Simulation summary

PET-MAD-S 1.6 (machine-learned potential) run on Ca3PdAg2 in P4/mmm finished: mean atomic volume = 23.7 Å³ per atom
MACE-MPA-0 (machine-learned potential) run on BaLa2O2 in I4/mmm finished: mean atomic volume = 33.6 Å³ per atom
HSE run on ordered Sr0.5Ca0.5SnO3 in Imm2 finished: formation enthalpy = -2.31 eV/atom
r²SCAN run on ZnSr2O3 in Pnma, -1% biaxial strain in the (100) plane finished: unit cell dimension a = 7.286 Å, b lattice parameter = 3.451 Å, c = 13.78 Å, mass density = 5.535 g cm⁻³, mean nearest-neighbour distance = 2.163 Å, minimum distance from O to its nearest neighbors = 1.965 Å
HSE run on In2Tl3I5 in C2/m finished: formation enthalpy = -0.71 eV/atom
r²SCAN run on LiSeSbS in Pm finished: formation enthalpy = -0.74 eV/atom
r2SCAN+D3(BJ) run on CuAu2FrS2 in C2/m finished: direction-averaged optical dielectric constant = 4.965, direction-averaged n(0) = 2.228
r2SCAN+D4+SOC run on ordered Lu2S2Te0.5Se0.5 in C2/m finished: formation enthalpy = -2.20 eV/atom
SevenNet-0 (machine-learned potential) run on SrRh2B2N in I4/mmm finished: elastic stiffness constant C44 = 45.09 GPa, Poisson's ratio (Hill) = 0.406, speed of sound (longitudinal, polycrystalline) = 5.875 km s⁻¹, aggregate shear-wave velocity V_S = 2.335 km s⁻¹, Debye temperature from elastic constants = 334.7 K
PET-OMat-S (machine-learned potential) run on NaK2I2Br in Immm finished: mean atomic volume = 40.2 Å³ per atom
GGA-PBEsol run on SnHfO3 in R3m finished: bulk modulus = 134 GPa
PBEsol+D3(BJ) run on Ca2BiSb2 in Immm, +1.2% biaxial strain in the (100) plane finished: mean atomic volume = 28.3 Å³ per atom